When decomposition of surface-bound RuI₃ to RuI₂* and I* on Ru/Si-terminated CsCl-type RuSi (110) is calculated with harmonic transition-state theory on r2SCAN+rVV10//rev-vdW-DF2 (remark: the same calculation in rev-vdW-DF2 missed its lab check on barriers), the 200 °C forward rate constant, log10(k/s⁻¹) is 10.5, the 300 °C forward rate constant, log10(k/s⁻¹) is 10.8, the 400 °C forward rate constant, log10(k/s⁻¹) is 11.0 and the base-10 logarithm of the per-site reverse rate constant in s⁻¹ at 300 °C and unit coverages is 10.4. When the decomposition of surface-bound SiHOH to surface-bound SiOH and hydrogen adatom on Mo(321) is calculated with harmonic transition-state theory on RPBE//rev-vdW-DF2, the 200 °C forward rate constant, log10(k/s⁻¹) is 13.0, the 300 °C forward rate constant, log10(k/s⁻¹) is 13.1, the 400 °C forward rate constant, log10(k/s⁻¹) is 13.1 and the base-10 logarithm of the per-site reverse rate constant in s⁻¹ at 300 °C and unit coverages is 10.1. When the reaction SiHI2* → SiI2* + H* on Si-terminated CoSi2(111) is calculated with harmonic transition-state theory on r2SCAN+rVV10//rev-vdW-DF2 (remark: the same calculation in rev-vdW-DF2 missed its lab check on barriers), the 200 °C forward rate constant, log10(k/s⁻¹) is 10.6, the 300 °C forward rate constant, log10(k/s⁻¹) is 11.0, the 400 °C forward rate constant, log10(k/s⁻¹) is 11.3 and the base-10 logarithm of the per-site reverse rate constant in s⁻¹ at 300 °C and unit coverages is 7.5. When the reaction CF2* → CF* + F* on Rh(111) is calculated with harmonic transition-state theory on optB88-vdW//rev-vdW-DF2 (remark: the same calculation in rev-vdW-DF2 missed its lab check on barriers), the 200 °C forward rate constant, log10(k/s⁻¹) is 9.2, the 300 °C forward rate constant, log10(k/s⁻¹) is 9.8, the 400 °C forward rate constant, log10(k/s⁻¹) is 10.3 and the base-10 logarithm of the per-site reverse rate constant in s⁻¹ at 300 °C and unit coverages is 3.6. When the decomposition of surface-bound AlH₃F to surface-bound AlH₂F and hydrogen adatom on Ru(0001) is calculated with harmonic transition-state theory on r2SCAN+rVV10//rev-vdW-DF2 (remark: the same calculation in rev-vdW-DF2 missed its lab check on barriers), the 200 °C forward rate constant, log10(k/s⁻¹) is 12.7, the 300 °C forward rate constant, log10(k/s⁻¹) is 12.9, the 400 °C forward rate constant, log10(k/s⁻¹) is 13.0 and the base-10 logarithm of the per-site reverse rate constant in s⁻¹ at 300 °C and unit coverages is 13.0. When ScBr₂(ads) → ScBr(ads) + Br(ads) on Al₃Sc(111) with mixed Al/Sc termination is calculated with harmonic transition-state theory on rev-vdW-DF2 (remark: this method missed its lab check on barriers), the 200 °C forward rate constant, log10(k/s⁻¹) is 2.7, the 300 °C forward rate constant, log10(k/s⁻¹) is 4.4, the 400 °C forward rate constant, log10(k/s⁻¹) is 5.6 and the base-10 logarithm of the per-site reverse rate constant in s⁻¹ at 300 °C and unit coverages is 11.6. When the cleavage of one Al–I bond of Al(acac)I2* to yield Al(acac)I* and I* on the Al/Rh-terminated (110) surface of RhAl (acac: acetylacetonate) is calculated with harmonic transition-state theory on rev-vdW-DF2 (remark: this method missed its lab check on barriers; an adsorbate has partly split; the barrier may be too low, as DFT didn't follow the whole path), the 200 °C forward rate constant, log10(k/s⁻¹) is 10.9, the 300 °C forward rate constant, log10(k/s⁻¹) is 11.2 and the 400 °C forward rate constant, log10(k/s⁻¹) is 11.4. When the elementary step MoO₂Br₂* + SiCl₃* → MoO₂Br* + SiBrCl₃* on Si-terminated tetragonal MoSi₂(112) is calculated with harmonic transition-state theory on optB88-vdW//rev-vdW-DF2 (remark: the same calculation in rev-vdW-DF2 missed its lab check on barriers; further bonds break past the saddle), the log10 of the site-normalized forward rate constant in s⁻¹ at unit coverages, 200 °C is 4.0, the log10 of the site-normalized forward rate constant in s⁻¹ at unit coverages, 300 °C is 5.5 and the log10 of the site-normalized forward rate constant in s⁻¹ at unit coverages, 400 °C is 6.6. When CH₃N(C)CH₂CH₂NCH₃(ads) → CH₃N(C)CH₂CH₂NCH₂(ads) + H(ads) on NiAl(110) with mixed Al/Ni termination is calculated with harmonic transition-state theory on RPBE//rev-vdW-DF2, the 200 °C forward rate constant, log10(k/s⁻¹) is 3.8, the 300 °C forward rate constant, log10(k/s⁻¹) is 5.3, the 400 °C forward rate constant, log10(k/s⁻¹) is 6.4 and the base-10 logarithm of the per-site reverse rate constant in s⁻¹ at 300 °C and unit coverages is 6.3. When the reaction Al(CH3CH(CH2)CH3)2(Cp)* → Al(CH3CH(CH2)CH3)(Cp)* + CH3CH(CH2)CH3* on Al-terminated RuAl(100) is calculated with harmonic transition-state theory on optB88-vdW//rev-vdW-DF2 (remark: the same calculation in rev-vdW-DF2 missed its lab check on barriers), the 200 °C forward rate constant, log10(k/s⁻¹) is 5.2, the 300 °C forward rate constant, log10(k/s⁻¹) is 6.5, the 400 °C forward rate constant, log10(k/s⁻¹) is 7.5, the base-10 logarithm of the per-site reverse rate constant in s⁻¹ at 300 °C and unit coverages is 5.9 and the log10 γ at 300 °C, γ = reaction probability per gas-surface collision is 0.0. When the reaction Si(CH3)(N(C(CH3)(NCH(CH3)2))(CH(CH3)2))* → SiN(C(CH3)(NCH(CH3)2))(CH(CH3)2)* + CH3* on Cu(111) is calculated with harmonic transition-state theory on r2SCAN+rVV10//rev-vdW-DF2 (remark: the same calculation in rev-vdW-DF2 missed its lab check on barriers), the 200 °C forward rate constant, log10(k/s⁻¹) is -0.3, the 300 °C forward rate constant, log10(k/s⁻¹) is 2.0, the 400 °C forward rate constant, log10(k/s⁻¹) is 3.5 and the base-10 logarithm of the per-site reverse rate constant in s⁻¹ at 300 °C and unit coverages is 6.4. When the decomposition of surface-bound IrO(CH₂CHCH₂) to surface-bound Ir(CH₂CHCH₂) and oxygen adatom on Ir(111) is calculated with harmonic transition-state theory on RPBE//rev-vdW-DF2, the 200 °C forward rate constant, log10(k/s⁻¹) is 9.7, the 300 °C forward rate constant, log10(k/s⁻¹) is 10.3, the 400 °C forward rate constant, log10(k/s⁻¹) is 10.8 and the base-10 logarithm of the per-site reverse rate constant in s⁻¹ at 300 °C and unit coverages is 6.9. When the conversion of Si₂H₆* + F* to SiH₃SiH₂* + HF* on the Si termination of C49-TiSi₂(021) (cell axes a < c < b) is calculated with harmonic transition-state theory on r2SCAN+rVV10//rev-vdW-DF2 (remark: the same calculation in rev-vdW-DF2 missed its lab check on barriers; a lower path, on which other bonds change too, may exist), the log10 of the site-normalized forward rate constant in s⁻¹ at unit coverages, 200 °C is -1.4, the log10 of the site-normalized forward rate constant in s⁻¹ at unit coverages, 300 °C is 1.2, the log10 of the site-normalized forward rate constant in s⁻¹ at unit coverages, 400 °C is 2.9 and the base-10 logarithm of the per-site reverse rate constant in s⁻¹ at 300 °C and unit coverages is 4.5. We ran harmonic transition-state theory on rev-vdW-DF2 on AlH₃(N(CH₃)₃)(a) → AlH₂(N(CH₃)₃)(a) + H(a) on tungsten(110) (remark: this method missed its lab check on barriers; it probably has a faster way to split) and found that its 200 °C forward rate constant, log10(k/s⁻¹) is 12.4, its 300 °C forward rate constant, log10(k/s⁻¹) is 12.6, its 400 °C forward rate constant, log10(k/s⁻¹) is 12.7, its base-10 logarithm of the per-site reverse rate constant in s⁻¹ at 300 °C and unit coverages is 11.2 and its log10 γ at 300 °C, γ = reaction probability per gas-surface collision is 0.0. When the reaction Al(CH3)3Cl* + TiCl3* → Al(CH3)2Cl* + Ti(CH3)Cl3* on Al-terminated γ-TiAl(110) is calculated with harmonic transition-state theory on r2SCAN+rVV10//rev-vdW-DF2 (remark: the same calculation in rev-vdW-DF2 missed its lab check on barriers; the energy of spin polarization is rev-vdW-DF2's; the saddle is only one stage's, and another may be higher; DFT didn't follow the whole path; the slab's lower magnetic state isn't used), the log10 of the site-normalized forward rate constant in s⁻¹ at unit coverages, 200 °C is 12.1, the log10 of the site-normalized forward rate constant in s⁻¹ at unit coverages, 300 °C is 12.1 and the log10 of the site-normalized forward rate constant in s⁻¹ at unit coverages, 400 °C is 12.1. When the reaction SiH2Cl2* → SiHCl2* + H* on Si-terminated ZrSi2(021) (axes c < a < b) is calculated with harmonic transition-state theory on optB88-vdW//rev-vdW-DF2 (remark: the same calculation in rev-vdW-DF2 missed its lab check on barriers), the 200 °C forward rate constant, log10(k/s⁻¹) is 11.2, the 300 °C forward rate constant, log10(k/s⁻¹) is 11.4, the 400 °C forward rate constant, log10(k/s⁻¹) is 11.5, the base-10 logarithm of the per-site reverse rate constant in s⁻¹ at 300 °C and unit coverages is 1.6 and the log10 γ at 300 °C, γ = reaction probability per gas-surface collision is -0.8. We ran harmonic transition-state theory on RPBE//rev-vdW-DF2 on the splitting of adsorbed SiI₃N(C(CH₃)(NCH₃))(CH₃) into surface-bound SiI₃ and N,N'-dimethylacetamidinate fragments on the NiSi(111) face terminated by both nickel and silicon (Me-amd: N,N'-dimethylacetamidinate) (remark: a lower, chelated state may have been missed; a lower path, on which other bonds change too, may exist; only an estimate, as no saddle converged; the reactant is unbound in this method, so this means little) and found that its 200 °C forward rate constant, log10(k/s⁻¹) is 3.1, its 300 °C forward rate constant, log10(k/s⁻¹) is 4.8 and its 400 °C forward rate constant, log10(k/s⁻¹) is 5.9. We ran harmonic transition-state theory on rev-vdW-DF2 on the reaction SiClCH3* → CH3* + SiCl* on Ni(111) (remark: this method missed its lab check on barriers) and found that its 200 °C forward rate constant, log10(k/s⁻¹) is 3.9, its 300 °C forward rate constant, log10(k/s⁻¹) is 5.4, its 400 °C forward rate constant, log10(k/s⁻¹) is 6.4 and its base-10 logarithm of the per-site reverse rate constant in s⁻¹ at 300 °C and unit coverages is 6.4. We ran harmonic transition-state theory on rev-vdW-DF2 on Cl loss from adsorbed MoO(NH)Cl to give MoO(NH)* and Cl* on β-Mo₂N(001) with Mo/N termination (remark: this method missed its lab check on barriers; the program warned about an electronic state) and found that its 200 °C forward rate constant, log10(k/s⁻¹) is 9.5, its 300 °C forward rate constant, log10(k/s⁻¹) is 10.1, its 400 °C forward rate constant, log10(k/s⁻¹) is 10.6 and its base-10 logarithm of the per-site reverse rate constant in s⁻¹ at 300 °C and unit coverages is 5.8.